First-principles data

BiMn₂O₅ (#55) / r²SCAN+U / net magnetization 0.00 Bohr magnetons per atom